DFT results

## Ag4Mg5Tl (space group P4/mmm), on the lattice of Ag4Mg5Al
vdW-DF-cx results
density of states within about 0.2 eV of the Fermi level: 0.272 states/eV per atom

## Co5Ge (space group No. 164), at 10 GPa
HSE06 results
density of states within about 0.2 eV of the Fermi level: 0.355 states/eV per atom
spin polarisation near the Fermi level: -36.59 %
largest spin moment on one atom: 2.187 μB

## RhFeMnGe (space group No. 216)
PBEsol+SOC results
density of states within about 0.2 eV of the Fermi level: 0.643 states/eV per atom
largest spin moment on one atom: 2.981 μB
largest orbital moment on one atom, in size: 0.027 μB

## TiVSe3Te (space group No. 8)
r2SCAN+D3(BJ) results
remark: doubtful
density of states within about 0.2 eV of the Fermi level: 0.406 states/eV per atom

## EuAu (space group Cmcm)
r2SCAN results
remark: doubtful: the average over energy may be far from the value at the Fermi level itself, and can even change the other way
density of states within about 0.2 eV of the Fermi level: 1.180 states/eV per atom

## HfTa3N4 (space group C2/m)
vdW-DF-cx results
density of states within about 0.2 eV of the Fermi level: 0.310 states/eV per atom

## Ni3Fe4Co2 (space group No. 12), constrained to the Co2Pt4Ni3 lattice
PBEsol results
density of states within about 0.2 eV of the Fermi level: 1.236 states/eV per atom
spin polarisation near the Fermi level: -73.80 %
largest spin moment on one atom: 2.807 μB

## Ta3SiC (space group Cmcm)
r2SCAN-L results
density of states within about 0.2 eV of the Fermi level: 0.417 states/eV per atom

## Cu5Sc (space group No. 216)
PBEsol results
density of states within about 0.2 eV of the Fermi level: 0.600 states/eV per atom
shear modulus (Hill average): 48.20 GPa
Young's modulus (Hill average): 129.7 GPa
elastic constant C11: 197.9 GPa
elastic constant C12: 110.5 GPa
elastic constant C44: 51.43 GPa

## AuAg2Sn4 (space group C2/m)
r2SCAN results
density of states within about 0.2 eV of the Fermi level: 0.377 states/eV per atom

## Re2Co2Pd2GaAl (space group P-4m2)
r2SCAN results
density of states within about 0.2 eV of the Fermi level: 0.538 states/eV per atom
spin polarisation near the Fermi level: -4.44 %
largest spin moment on one atom: 1.548 μB

## TaC (space group Cmcm), on the lattice of TaB
SCAN results
density of states within about 0.2 eV of the Fermi level: 0.476 states/eV per atom
mean Fermi velocity: 6.565 10⁵ m/s